Formula & Case & Functional & Remark & Binding energy E$_b$ of the oxygen 1s level with respect to the vacuum level of the surface without adsorbates (calibrated to one measured line) [eV] & Oxygen 1s core-electron binding energy shift (ΔCEBE) from the same level in the substrate [eV] \\
\hline
HfO$_2$(-111) (monoclinic, hydroxylated, 2.3 terminal OH nm⁻² + 2.3 bridging OH nm⁻²) & surface O atom (bonded to 3 Hf, and to Si of the adsorbate; 1.4 Å below the adsorbate-free surface's top heavy atom) beside intact adsorbed SiH3(NEt2), coverage 0.76 per nm² & PBEsol ΔSCF on r2SCAN+rVV10 geometries & its lab check passed, but had no case like this & 535.81 & 0.47 \\